Calculated properties

Calculations on a neutral Au-site vacancy (v_Au) in Au3VSe4 [#215] (32-atom cell, from the pure elements) with PBEsol yield a defect formation enthalpy ΔHf of -0.10 eV.
With PBEsol, we obtain for a neutral Sn self-interstitial (Sn_i) in Au6Zn8Sn [#148] (30-atom cell, from the pure elements) a defect formation enthalpy ΔHf of 0.02 eV.
Calculations on a neutral Zr-site vacancy (V_Zr) (site 1 of 2) in YZr3N4 [#65] (32-atom cell, from the pure elements) with PBEsol (remark: doubtful) yield a defect formation enthalpy ΔHf of 4.71 eV.
Calculations on a neutral B-site vacancy (V_B) in Hf3BSe3 [#11] (28-atom cell, from the pure elements) with PBEsol yield a defect formation enthalpy ΔHf of 2.62 eV.
With OFR2, we obtain for a neutral Ge-site vacancy (V_Ge) (12-fold site) in Sc10Ge4N3 [#139] (34-atom cell, from the pure elements) (remark: doubtful: it includes the strain energy of another functional's geometry) a defect formation enthalpy ΔHf of 3.81 eV.
Calculations on a neutral Y interstitial in YAuO2 [R-3m] (28-atom cell, from the pure elements) with HSE06 (remark: doubtful: it includes the strain energy of another functional's geometry) yield a defect formation enthalpy ΔHf of -0.84 eV.
Calculations on a neutral Pt-site vacancy (v_Pt) (site 2 of 5) in VCoPt14 [#123] (32-atom cell, from the pure elements) with BEEF-vdW (remark: doubtful: it includes the strain energy of another functional's geometry) yield a defect formation enthalpy ΔHf of 0.64 eV.
Calculations on a neutral Au-site vacancy (V_Au) in BaScAuS3 [#11] (48-atom cell, from the pure elements) with PET-OMAD-S (machine-learned potential) yield a defect formation enthalpy ΔHf of -0.29 eV.